Calculations on a (100)-oriented CaFeNiAs2 surface in I-4m2 (4.0 Å thick film) with PBEsol+DMFT (remark: not the ground state) yield a calculated band gap Eg of 0.00 eV.

With r2SCAN, we obtain for the point defect v_Ni^{0} (site 2 of 4) in PtNi4CuAl6 in P4mm (24-atom supercell, elemental reference states) an E_form of 1.49 eV.

Calculations on a sheet of SnZnSSe in P3m1 (2 layers) with HSE06 yield an effective mass of electrons of 0.55 mₑ.

Calculations on the (101) surface of CoCuSn4 in P4/mmm (3.6 Å film) with PBEsol yield an E_surf of 0.74 J/m².

With rev-vdW-DF2, we obtain for the point defect Au_Pd in PdNi3GeSi in P3m1 (1 out of 6) a density of states N(E) averaged over approximately EF ± 0.4 eV of 0.502 states/eV per atom.

Calculations on In2Ge in Fm-3m with r2SCAN (remark: doubtful) yield a density of states N(E) averaged over approximately EF ± 0.2 eV of 0.229 states/eV per atom.

With PBEsol, we obtain for the point defect v_Zn^{0} (site 1 of 3) in ordered Mg0.125Zn0.875S in P3m1 (32-atom supercell, elemental reference states) an E_form of 4.17 eV.

Calculations on Fr2NiF4 in I4/mmm with HSE06 yield an average volume per atom of 26.3 Å^3/atom.

With HSE06, we obtain for a (100)-oriented GaAl4P2As3 surface in I-4m2 (4.0 Å thick film) an electron affinity of 3.39 eV.

With HSE06, we obtain for a (100)-oriented FePd2Ni5 surface in I4/mmm (9.1 Å thick film) (remark: doubtful) a WF of 4.45 eV.

With r2SCAN+rVV10, we obtain for a neutral Y interstitial in Mg3Y3PtCuAl in P3 (27-atom cell) a density of states N(E) averaged over approximately EF ± 0.4 eV of 0.563 states/eV per atom.

Calculations on the (110) surface of TiMoC in I41md (6.0 Å film) with r2SCAN yield an E_surf of 2.91 J/m².

Calculations on a (001)-oriented TaVSi surface in Pnma (15.7 Å thick film) with LDA (remark: doubtful: it includes the strain energy of another functional's geometry) yield an E_surf of 3.29 J/m².

With HSE12s, we obtain for a (010)-oriented Ca5MgS6 surface in C2/m (17.7 Å thick film) a calculated Eg^dir of 3.357 eV.

Calculations on Na2MgSnSe4 in I-4 with LDA (remark: doubtful: it includes the strain energy of another functional's geometry) yield a heat of formation of -0.88 eV atom⁻¹.

Calculations on a sheet of In2Sb4Te9 in Cm (2 layers) with rev-vdW-DF2 (remark: doubtful) yield an electron affinity of 4.98 eV.

With PET-OMAD-S+D3(BJ) (machine-learned potential), we obtain for Pb2CdI6 in P-31m a min. optical phonon freq. at Γ (imag. as negative) of 11.67 cm^-1.

With mBJ, we obtain for vanadium at the titanium position in CaPd3Ti4O12 in Im-3 (1 out of 8) a total spin magnetic moment of the cell of 1 Bohr magnetons and a max. atomic spin moment ms of 1.094 Bohr magnetons.

With revPBE0, we obtain for FeBi2HfO6 in P21/c (remark: doubtful) a calculated widest gap in the density of states around EF of 3.503 eV.

With r2SCAN, we obtain for a (110)-oriented Hf4ZrRh surface in P4/mmm (6.8 Å thick film) a density of states N(E) averaged over approximately EF ± 0.2 eV of 1.209 states/eV per atom.

Calculations on a (100)-oriented ZrPd6Au2 surface in C2/m (4.2 Å thick film) with HSE06 (remark: doubtful: it includes the strain energy of another functional's geometry) yield an E_surf of 1.55 J/m².

Calculations on vanadium at the zinc position (site 2 of 4) in 8H-zinc sulfide (1 out of 24) with SCAN0 yield a total spin magnetic moment of the cell of 3 Bohr magnetons and a max. atomic spin moment ms of 2.550 Bohr magnetons.

With PBEsol, we obtain for a (100)-oriented HfTiNiSi2 surface in I-4m2 (9.5 Å thick film) a WF of 4.08 eV.

Calculations on Li4Mg4Bi3As in P-43m with GW (G₀W₀@r2SCAN) yield a calculated band gap Eg of 1.40 eV.

With HSE06, we obtain for a (10-10)-oriented Y2PdAs2 surface in P63mc (7.4 Å thick film) (remark: doubtful) a density of states N(E) averaged over approximately EF ± 0.2 eV of 0.297 states/eV per atom.

With rVV10, we obtain for the point defect S_Se^{0} in MoVS3Se in Pmm2 (24-atom supercell, elemental reference states) an E_form of -0.59 eV.

With BEEF-vdW, we obtain for Sn substituting for Bi in Pd3Bi2S2 in I213 (1 in 8) (remark: doubtful: it includes the strain energy of another functional's geometry) a substitution energy E_sub of -0.22 eV.

Calculations on Ni6TiGe4 in P-6m2 with LAK (remark: doubtful: it includes the strain energy of another functional's geometry) yield a heat of formation of -0.23 eV atom⁻¹.

Calculations on a (100)-oriented Sc4CNO2 surface in I4/mmm (9.0 Å thick film) with HSE06 yield a density of states N(E) averaged over approximately EF ± 0.2 eV of 0.141 states/eV per atom.

With HSE06, we obtain for La2Ni3ZnSi4 in C222 a density of states N(E) averaged over approximately EF ± 0.4 eV of 0.317 states/eV per atom.

Calculations on MgLa2Al in P4/mmm with vdW-DF-cx (remark: doubtful: it includes the strain energy of another functional's geometry) yield a heat of formation of -0.23 eV atom⁻¹.

Calculations on the point defect v_Ir^{0} (site 1 of 3) in Y2MnIr4Si3 in P-4m2 (cell size N_atoms = 30) with HSE06 (remark: not the ground state) yield a density of states N(E) averaged over approximately EF ± 0.4 eV of 0.423 states/eV per atom, a spin polarisation in the vicinity of the Fermi level of 0.31 %, a total spin magnetic moment of the cell of 11.51 Bohr magnetons and a max. atomic spin moment ms of 4.073 Bohr magnetons.